Crystal  Symmetry  System  Theory  Remark  Result
bilayer of a-Al$_2$O$_3$ on top of a-In$_3$GaZn$_2$O$_8$  -  O atom (bonded to 3 Al at 1.73 to 2.06 Å; 4.7 Å from the defect's centre; 4.2 Å into the amorphous Al2O3 from the other interface) at an O vacancy (charge 0; 3.3 Å into the amorphous Al2O3 from the interface) in a stack  HSE06 hybrid DFT  one small model of the interface  IAO partial charge on O in the ground state -0.92 e
adsorbate-free TiN(100)  -  ordered monolayer of the amine C4H11N (R-NH2 → RNH2*, R = butyl), 1-molecule cell, 3.74 molecules/nm²  rev-vdW-DF2  this kind of calculation missed its lab check  height of the monolayer's topmost atom above that of the uncoated surface, excluding hydrogen atoms 4.8 Å
HfZrO$_4$ (HZO)  P2$_1$  substitutional bromine on the oxygen site, ordered alloy, substitution at a 2a site surrounded by 2 zirconium, 1 hafnium and 1 oxygen atoms, on average 2.21 Å away  DD-RSH-CAM  the carriers may be the host's own; a further charge may be stable; this method missed its lab check  most positive stable charge 1 e; q$_{min}$ (lowest stable charge state) -1 e
gaseous Mo(CO)5(thf)  -  name: pentacarbonyl(tetrahydrofuran)molybdenum  ωB97M-V//ωB97X-D3(BJ)  -  contribution of molybdenum 4d atomic orbitals to the molecular orbital that loses an electron on vertical ionization 63 %; contribution of oxygen 2p atomic orbitals to the molecular orbital that loses an electron on vertical ionization 21 %; contribution of carbon 2p atomic orbitals to the molecular orbital that loses an electron on vertical ionization 12 %; r$_{rms}$ of the orbital vacated on vertical ionisation 1.9 Å
a Ge dangling bond (backed by two Si and one Ge) with N in place of the Ge near the interface of SiO2 on relaxed Si0.5Ge0.5(001)  -  1.4 Å into the Si0.5Ge0.5 from interface 1  HISS  one site in one model; one charge is only metastable; includes a wider rearrangement of the stack; the same calculation in HSE06 missed its lab check  ε(+2/+1) − E$_{VBM}$, Si$_{0.5}$Ge$_{0.5}$ -0.36 eV; ε(+2/0) − E$_{VBM}$, Si$_{0.5}$Ge$_{0.5}$ -0.75 eV; ε(+1/0) − E$_{VBM}$, Si$_{0.5}$Ge$_{0.5}$ -1.14 eV
antipolar orthorhombic (Pbca) HfO2 with Lu on 6.25% of the cation sites and compensating vacancies on 1.56% of the O sites  -  clamped to the polar phase's (001) plane at 0% biaxial strain, in its own lowest orientation, one quasi-random Hf30Lu2O63 cell  r2SCAN meta-GGA  not checked against measurements  energy difference from the polar Pca2_1 film, E − E$_{film}$(Pca2_1) -10.1 meV per formula unit
monoclinic zirconium oxide  -  substitutional cobalt on the zirconium site, charge +2, spin 5/2, about C1 symmetry, nucleus: O with 1 Co at 1.99 Å and 3 Zr at 2.22 to 2.67 Å, 1.99 Å from the atom with the most spin  PBEsol on HSE06 geometries  a lower, rearranged state exists; the ground state is unsure; another electronic state than HSE06's  isotropic ¹⁷O HFCC -6.14 MHz; ¹⁷O anisotropic HFCC A$_{aniso}$ (A∥ = A$_{iso}$ + 2A_aniso) -2.94 MHz; ¹⁷O nuclear quadrupole coupling e²Qq/h -3.23 MHz; atomic spin population (Voronoi partitioning) 0.195 electrons
SiCl$_4$* → SiCl$_3$* + Cl* elementary reaction on Si-terminated ZrSi$_2$ ((021) facet, axes c < a < b)  -  -  rev-vdW-DF2  DFT didn't follow the whole path  transition-state Si–Cl bond length for the bond being broken 2.12 Å; magnitude of the imaginary frequency at the transition state in the rigid-slab approximation 101 cm-1; Q$_{ads}$^TS (Bader, net) -0.23 e; E$_{ZPE}$(TS) − E$_{ZPE}$(IS) -0.02 eV
an O vacancy near the interface of orthorhombic Hf0.5Zr0.5O2(100) on amorphous SiO2  -  5.0 Å into the amorphous SiO2 from interface 1, total charge 0, reaction: Si-Si + HF → Si-F + H-Si  HSE06 hybrid DFT  one path at one site in one model; may include a change elsewhere in the stack; not checked against measurements  activation barrier in the forward direction 1.44 eV; reverse activation energy 2.98 eV; ΔE$_{rxn}$ -1.54 eV
HfC (hafnium monocarbide)  Fm$\bar{3}$m  interstitial silicon atom  PBEsol on r2SCAN geometries  not checked against measurements  dissolution energy of Si, referenced to bulk Si 5.57 eV
Cl-covered diamond(100) at 19.8 Cl atoms/nm², starting from the clean (2×1) symmetric-dimer surface  -  reaction 1/2 Cl2(g) → Cl(surface), lateral cell area of 1.01 nm²  rev-vdW-DF2//r2SCAN+rVV10  r2SCAN+rVV10 missed its lab check on metals; a rebuilt layer, which a real surface needn't reach; r2SCAN+rVV10's magnetism here may be an artefact  mean ΔE$_{rxn}$ from zero up to this coverage -0.67 eV; interval-averaged reaction energy (coverage from 15.8/nm² to the current coverage) 0.29 eV
aqueous conversion of [Sb(C6H4O7)(H2O)2]⁻ (roughly square pyramidal, singlet, ligand bound by 1 alcohol O and 2 carboxyl O) to [Sb(C6H5O7)(OH)(H2O)]⁻ (square pyramidal, singlet, ligand bound by 1 alcohol O and 2 carboxyl O, protonated at carboxyl O)  -  balanced by liquid water; ligand, in any protonation state: citrate  r2SCAN-D4/SMD//B3LYP-D4 with no outer waters  not checked against measurements  standard Gibbs free energy change at 25 °C -4.0 kJ/mol
decomposition of RhCl$_2$* to RhCl* + Cl* over Al/Rh-terminated RhAl(110) in the presence of coadsorbed CH (7.9 nm⁻²)  -  simulation cell of 1.01 nm² in the surface plane  r2SCAN+rVV10//rev-vdW-DF2  this method puts whole depositions too far uphill; the surface itself rearranges; the search may have missed a lower arrangement of the layer  reaction energy with each species adsorbed separately 0.46 eV
α-quartz silicon dioxide  P3$_2$21  pair made of substitutional carbon on the oxygen site and substitutional nitrogen on the oxygen site, most stable geometry for each charge state  r2SCAN meta-GGA  the supercell may bias an open shell's anisotropy; depends on the cell's size; not checked against measurements  slope of the defect formation energy versus biaxial strain in the (001) plane (tensile positive) for charge state 0 77 meV/%; strain derivative of the defect formation energy for uniaxial stress along [100] (tensile strain positive), charge state 0, minimum over defect orientations -39 meV/%; highest slope of formation energy vs. tensile strain among defect orientations, uniaxial stress along [100], charge 0 105 meV/%
ZrN (zirconium mononitride)  Fm$\bar{3}$m  self-supporting film (orientation (100), thickness 2.98 nm), 13 atomic layers thick, [001] transport direction, T = 300 K  r2SCAN meta-GGA  not checked against measurements  width-normalized ballistic conductance 36.8 G₀/nm; Sharvin conductance per unit cross section G$_{Sh}$/A 0.956 ×10¹⁵ S/m²; ratio of ballistic conductance per cross-sectional area to that of the bulk 0.911; CRTA conductivity divided by the bulk value at identical τ 0.831
otherwise H-covered Ge(001) with a (2×1) reconstruction  -  reaction BCl3(g) → BCl2* + Cl* (dissociative adsorption) at the two atoms of one dimer (bare Ge and bare Ge), 2.56 nm² slab cell  r2SCAN+rVV10  -  change in zero-point energy on adsorption, before reaction 0.01 eV; ZPE contribution to the overall reaction energy, from the separated reactants to the product 0.02 eV
Pt (platinum)  Fm$\bar{3}$m  pure shear stress on the (110) plane in the [1$\bar{1}$0] direction  r2SCAN meta-GGA  a lower, probably false magnetic state was set aside; past the first instability in r2SCAN  bond length d of the most stretched Pt–Pt pair at a shear strain of 21% 2.994 Å; bond length d of the most stretched Pt–Pt pair at a shear strain of 22.8% 3.015 Å; bond length d of the most stretched Pt–Pt pair at a shear strain of 24.5% 3.035 Å
amorphous mixed oxide of indium, gallium and zinc in the atomic proportions 3:1:1  -  In atom (neighbours O at 2.06, 2.07, 2.12, 2.12 and 2.40 Å; nearest metal Ga at 3.17 Å; 3.98 Å from the defect) at an O vacancy with one H 2.4 Å away (charge 0; as H on metal; the missing O was bonded to 3 In and 1 Ga; the metals nearest to the vacant site are Ga at 1.6 Å, In at 2.3 Å, In at 2.5 Å, In at 3.6 Å and Ga at 3.8 Å)  HSE06 on r2SCAN geometries  a learned potential made the glass; it may ionize in a larger cell; this form is never the stable one in HSE06  s-orbital spin population in the atom's PAW sphere 0.005 electrons; p component of the local spin magnetization in the PAW sphere 0.003 electrons; d-orbital spin population in the atom's PAW sphere 0.000 electrons
Mo(110), with half a layer of O in threefold hollows (2×1)  -  band of the S-H stretch of SH bonded to three Mo (one mode per cell) at the reacting site after the step H2S → SH* + H* (H2S dissociates at a bond to H), 1.1 nm² cell  r2SCAN+rVV10  such values missed their lab check in r2SCAN+rVV10; the product may have lower forms  harmonic normal-mode frequency 2497 cm-1; anharmonicity-corrected wavenumber (Morse model) 2377 cm-1; harmonic freq. (deuterated, H → D) 1792 cm-1
amorphous mixed oxide of indium, gallium and zinc in the atomic proportions 10:1:1  -  metal with a share of the trapped electrons at an O vacancy (charge 0)  r2SCAN ΔSCF  not checked against measurements; a learned potential made the glass; some sites may ionize in a larger cell; some sites include a lasting rearrangement of the glass  In 3d BE shift vs. the defect-free film's In mean (average of the 11 sites with 5 O as bonded neighbors) -0.25 eV
α-PdCl2(110)  -  reaction Pd* + PEt3(g) → Pd(PEt3)* at a top Pd atom (originally bonded to 4 Cl), 1.55 nm² cell  rev-vdW-DF2//r2SCAN+rVV10  not checked against measurements  reaction energy of ligand uptake -1.55 eV
Ta$_2$Si (ditantalum silicide)  I4/mcm  self-supporting film (orientation (110), thickness 0.73 nm), 7 atomic planes, both surfaces ending in Ta 0.75 Å above the adjacent Si plane as cut  r2SCAN meta-GGA  -  relaxed d_1,2 (top layer = 1) 0.181 Å; relaxed d_2,3 (top layer = 1) 0.958 Å; relaxed d_3,4 (top layer = 1) 1.377 Å
wurtzite GaN  P63mc  Ge on Ga's site next to a vacancy of N, charge +1, spin 1/2, about C3v symmetry, nucleus: Ga with 4 N at 1.94 to 1.97 Å, 3.18 Å from the atom with the most spin, mean of 6 alike  HSE06 hybrid DFT  the isotropic part lacks core polarization  isotropic hf interaction constant a of ⁶⁹Ga -9.06 MHz; anisotropic part (A∥ − a$_{iso}$)/2 of the ⁶⁹Ga hyperfine interaction -0.38 MHz
hexagonal lanthanum(III) oxide  -  substitutional chromium on the lanthanum site, total magnetization (μB): 0 for q = +3, 1 for q = +2  DD-r2SCAN  the host also self-traps holes; such values missed their lab check  vertical absorption energy for exciting a valence band electron to the defect at charge +3 2.36 eV
anatase TiO$_2$ with 4 Ti replaced by V and 1 Ti vacancy per 12 f.u.  -  lowest-energy configuration found, zero stress, space group P1, axes of the ideal anatase cell with a ≤ b  GGA-PBEsol  not checked against measurements  cell length a 3.751 Å; lattice parameter b 3.774 Å; c lattice parameter 9.339 Å; cell volume divided by the number of formula units 33.05 Å^3; largest deviation of α, β or γ from 90° 0.5 deg
a free-standing (111) film of 5 cation layers cut from cubic (Fm-3m) HfO2  -  with 4 H2O taken up on each face per 44 Å² cell  r2SCAN+rVV10  not checked against measurements; the film left that phase as it relaxed, and what it became depends on the search  mean d(M–OH) for surface OH bonded to 3 cations 2.33 Å; avg. OH Bader charge (at the surface, bound to 3 cations) -0.71 e; ⟨d$_M$–H$_2$O⟩ for 1-coordinate surface H$_2$O 2.48 Å; ⟨q$_{Bader}$⟩ of μ_1-H$_2$O at the surface -0.02 e
interstitial La in amorphous GeO$_2$  -  charge state +3, E$_F$ at midgap, averaged over the lowest-energy site of each cell  r2SCAN+rVV10 on r2SCAN geometries  not checked against measurements; a learned potential made the glass  dissolution energy relative to bulk La -5.82 eV; solution energy relative to a free lanthanum atom -10.03 eV
surface reaction cyclo[CH(SiI$_3$)CHCHCHCH]* → (Cp)* + SiI$_3$* over Ni/Si-terminated NiSi(010), axis setting b < a < c  -  -  harmonic transition-state theory on RPBE//rev-vdW-DF2  -  log10 of the forward rate constant in s⁻¹ at 200 °C 1.8; log10 of the forward rate constant in s⁻¹ at 300 °C 3.8; log10 of the forward rate constant in s⁻¹ at 400 °C 5.3; log10 of the reactive uptake coefficient per gas-surface collision at T = 300 °C -11.0
amorphous mixed oxide of indium, gallium and zinc in the atomic proportions 5:1:6  -  O atom (bonded to 1 In, 1 Ga and 2 Zn; to 1 In and 3 Zn without the defect; 3.46 Å from the defect) at an O vacancy holding one H (charge -1; as H on metal; the missing O was bonded to 4 Zn; nearest metals Zn at 1.8 Å, Zn at 1.9 Å, Zn at 2.1 Å, Zn at 2.1 Å and Ga at 3.5 Å)  r2SCAN meta-GGA  not checked against measurements; a learned potential made the glass; it may ionize in a larger cell; metals trap two of the electrons, and in HSE06 such forms are almost never as stable as charge +1; without the cell's charged background, about 0.2 eV higher per unit of positive charge; with the core hole its sign may differ  initial-state O 1s core-level shift (CLS) from the mean O binding energy in the defect-free film -0.36 eV; initial-state oxygen 1s core-electron binding energy minus that of the same atom without the defect 0.26 eV
additional F atom in a-W$_4$N  -  in one simulation cell, at the highest saddle point of the most favorable long-range diffusion path, 2.05, 2.07 and 2.50 Å from neighboring W atoms, excluding zero-point energy  RPBE on rescaled r2SCAN geometries  not checked against measurements; an unconverged hop may be higher; for H in metallic glasses such barriers are mostly above the measured ones; a learned potential made the glass  permeation activation energy (per atom, referenced to gas-phase F$_2$) 0.78 eV
InF3(01-12)  -  ligand transfer F* + SiBr4 → Br* + SiFBr3, which hands Br to a top In atom (originally bonded to 6 F), 1.17 nm² cell  r2SCAN+rVV10  not checked against measurements  adsorption energy of the reactant in the initial state, negative when bound -0.50 eV; overall reaction energy, separated reactants to separated products -1.05 eV; ΔE from separated reactants to adsorbed products, prior to desorption -1.29 eV; product desorption energy 0.25 eV
SiC (silicon carbide)  P6$_3$mc  WZ, (0001)[2$\bar{1}$$\bar{1}$0] shear loading, other σ$_{ij}$ = 0  r2SCAN meta-GGA  -  length of the most stretched Si–C bond at 0% shear strain 1.882 Å; length of the most stretched Si–C bond at 1.4% shear strain 1.886 Å; length of the most stretched Si–C bond at 3.5% shear strain 1.893 Å; length of the most stretched Si–C bond at 7% shear strain 1.904 Å; length of the most stretched Si–C bond at 10.5% shear strain 1.916 Å; length of the most stretched Si–C bond at 14% shear strain 1.929 Å